DFT results

trigonal Cs3Bi2Cl9 (0001) surface (#150), d_slab = 9.4 Å
functional: DFT (LDA)
remark: doubtful: it includes the strain energy of another functional's geometry
surface energy: 0.11 J/m²

tetragonal VRuGa (110) surface (#107), d_slab = 10.6 Å
functional: vdW-DF2
remark: doubtful: it includes the strain energy of another functional's geometry
surface energy: 1.01 J/m²

cubic Ca2HgSn (110) surface (#225), d_slab = 8.0 Å
functional: DFT (r2SCAN)
surface energy: 0.69 J/m²

rhombohedral ThNF (10-10) surface (#166), d_slab = 6.9 Å
functional: r²SCAN+SOC
surface energy: 1.55 J/m²

rhombohedral Co4Cu3 (11-20) surface (#166), d_slab = 6.2 Å
functional: PET-OMat-S (machine-learned potential)
surface energy: 2.14 J/m²

monoclinic Nb2NiGe2 (100) surface (#12), d_slab = 8.6 Å
functional: DFT (r2SCAN)
surface energy: 1.93 J/m²

tetragonal Au2Ag2SnBi (100) surface (#107), d_slab = 6.2 Å
functional: SevenNet-0 (machine-learned potential)
surface energy: 0.51 J/m²

orthorhombic HfPdGa2 (100) surface (#62), d_slab = 16.3 Å
functional: SCAN+rVV10
remark: doubtful: it includes the strain energy of another functional's geometry
surface energy: 2.16 J/m²

HgZn2S2Se (P3m1), (11-20) surface, 9.9 Å film
functional: DFT (r2SCAN)
surface energy: 0.34 J/m²

cubic In (001) surface (#213), d_slab = 4.0 Å
functional: DFT-PBEsol
surface energy: 0.52 J/m²
expt.: In (I4/mmm): mean surface energy 0.6 J/m²

rhombohedral MgPd4Sn2 (0001) surface (#166), d_slab = 21.7 Å
functional: DFT-PBEsol
surface energy: 0.78 J/m²

monoclinic SrAgBiSe3 (010) surface (#11), d_slab = 8.4 Å
functional: PET-MAD-S 1.6 (machine-learned potential)
surface energy: 0.49 J/m²

WVO4 (Pbcn), (010) surface, 16.6 Å film
functional: WC
remark: not the ground state; doubtful: it includes the strain energy of another functional's geometry
surface energy: 1.84 J/m²

tetragonal MoPt2Cu (110) surface (#123), d_slab = 7.8 Å
functional: r²SCAN+SOC
remark: doubtful: it includes the strain energy of another functional's geometry
surface energy: 2.45 J/m²

CaSnTeO6 (P312), (11-20) surface, 7.9 Å film
functional: r²SCAN+D3(BJ)-ATM
remark: doubtful: it includes the strain energy of another functional's geometry
surface energy: 1.61 J/m²

orthorhombic Ta3Mo (100) surface (#51), d_slab = 9.2 Å
functional: hybrid DFT (HSE06)
remark: doubtful: it includes the strain energy of another functional's geometry
surface energy: 2.77 J/m²

Mo (Pm-3n), (001) surface, 10.6 Å film
functional: r²SCAN+SOC
surface energy: 3.04 J/m²
expt.: Mo (Im-3m): mean surface energy 1.96 J/m² (at melting point)

MoSi2 (Pnma), (001) surface, 12.5 Å film
functional: DFT (LDA)
remark: doubtful: it includes the strain energy of another functional's geometry
surface energy: 3.02 J/m²

YCuAs2 (I4/mmm), (100) surface, 5.8 Å film
functional: hybrid DFT (HSE06)
remark: doubtful: it includes the strain energy of another functional's geometry
surface energy: 1.37 J/m²

tetragonal TiVC (100) surface (#119), d_slab = 6.2 Å
functional: hybrid DFT (HSE06)
remark: doubtful: it includes the strain energy of another functional's geometry
surface energy: 2.15 J/m²

tetragonal Cu8Sn (100) surface (#139), d_slab = 7.8 Å
functional: MS-B86bl
remark: doubtful: it includes the strain energy of another functional's geometry
surface energy: 1.42 J/m²

monoclinic Rh3Pt7 (100) surface (#12), d_slab = 6.9 Å
functional: DFT (r2SCAN)
surface energy: 2.20 J/m²

LaCo4B4 (P42/n), (001) surface, 3.8 Å film
functional: r²SCAN+rVV10
surface energy: 2.88 J/m²

tetragonal Pt2Au (100) surface (#139), d_slab = 8.4 Å
functional: DFT-PBEsol
surface energy: 1.91 J/m²